DFT results

When the reaction O-[C6H12BO2]* + MoO2Cl2 → O-MoOCl2(O[C6H12BO2])* at a full inhibitor layer of pinacolborane (bound by HBpin + H* → BC6H12O2* + H2; 2.8 per nm²) on amorphous SiO2 with 4.1×10¹⁴ OH/cm² (1.45 nm² cell, gas at 10 Pa) is calculated with transition-state theory on ωB97M-V//r2SCAN+rVV10 (remark: not checked against measurements; an unconfirmed saddle; one patch of a glass that a learned potential made; the reference layer relaxed to a lower form; the slab has a lower form; with estimated vibrations), the Arrhenius activation energy of the reaction from the adsorbed state (400 °C) is 1.18 eV, the log10 of the rate constant of the reaction from the adsorbed state in s⁻¹ (400 °C) is 3.5, the log10 of the reverse rate constant in s⁻¹ (400 °C) is 7.3 and the log10 of the forward rate per site in s⁻¹, ignoring the reverse reaction (400 °C) is -6.0.